Computed values

2H-WSe2 (P63/mmc), P on Se's site next to a vacancy of Se, 2H polytype, at the measured lattice, charge -1, C1 symmetry
functional: DFT-PBEsol
mean separation of the defect's phosphorus atom from 3 neighbouring tungsten atoms: 2.436 angstrom